DFT results

* niobium carbide (space group Fm$\bar{3}$m, no. 225), $\mathrm{F_{i}}$ center, alternative low-energy site, F kicks out a host C atom and occupies its site, coordinated by 6 Nb and 4 C, 0.42 Å from the nearest ideal C position, with host C displaced off-lattice: r2SCAN meta-GGA F vibrational energy ħω (lowest of three modes, frozen host lattice) 32 meV, F vibrational energy ħω (middle of three modes, frozen host lattice) 34 meV, ħω_max of the three F modes (fixed host) 42 meV
* TiTaN$_{2}$ (space group I4$_{1}$/amd, no. 141), bound F–vacancy pair, with the vacancy on the N site,, F with 3 Ta + 3 Ti + 12 N neighbours: r2SCAN meta-GGA (remark: the real crystal is probably full of vacancies, unlike this ideal one) F vibrational energy ħω (lowest of three modes, frozen host lattice) 25 meV, F vibrational energy ħω (middle of three modes, frozen host lattice) 26 meV, ħω_max of the three F modes (fixed host) 27 meV